We ran r2SCAN on PtCu15Zn4 (P4/mmm) and found that its N(EF) with SOC is 0.29 per eV per atom and its atomization energy per atom with SOC is 3.56 eV/atom.

When Ba2Pt3CuGa4 (P-4m2) is calculated with r2SCAN, the N(EF) with SOC is 0.52 per eV per atom.

When Sc8RhPt2 (C2/m) is calculated with r2SCAN, the N(EF) with SOC is 0.80 per eV per atom and the atomization energy per atom with SOC is 5.10 eV/atom.

When Sr4Au2O (I4/mmm) is calculated with r2SCAN, the N(EF) with SOC is 0.36 per eV per atom.

We ran r2SCAN on SrAu3Sc4O12 (Im-3) and found that its N(EF) with SOC is 0.45 per eV per atom.

We ran r2SCAN on Ta4Rh5Ir4 (I4/m) and found that its N(EF) with SOC is 0.63 per eV per atom and its atomization energy per atom with SOC is 6.90 eV/atom.

When TaMoPt2 (Pmm2) is calculated with r2SCAN, the N(EF) with SOC is 0.41 per eV per atom.

We ran r2SCAN on NbPd5Pt6 (Immm) and found that its N(EF) with SOC is 1.13 per eV per atom.